Formula  System  Method  Remark  Log10 of the rate of crossing the barrier in s⁻¹ (from the gas at 1 Torr, per free site, 100 °C)  Log10 of the rate of crossing the barrier in s⁻¹ (from the gas at 1 Torr, per free site, 200 °C)  Log10 of the rate of crossing the barrier in s⁻¹ (from the gas at 1 Torr, per free site, 300 °C)  Log10 of the rate of crossing the barrier in s⁻¹ (from the gas at 1 Torr, per free site, 400 °C)  Log10 of the rate constant of crossing the barrier in s⁻¹ (from the adsorbed state, 100 °C)  Log10 of the rate constant of crossing the barrier in s⁻¹ (from the adsorbed state, 200 °C)
alpha-cristobalite SiO2 (101) surface, single silanol coverage 4.9 /nm²  reaction O-Zr(NEtMe)3* + NH3 → O-Zr(NH2)(NEtMe)2* + HNEtMe (co-reactant's ligand exchange; following O-H* + Zr(NEtMe)4 → O-Zr(NEtMe)3* + HNEtMe; the grafted Zr is bonded to one O and one OH of the surface), 1.63 nm² cell  transition-state theory on RPBE//r²SCAN+rVV10  r2SCAN+rVV10 missed its lab check on barriers; a lower path may exist; the products lie above the transition state  -1.0  -0.5  -0.1  0.2  7.2  8.2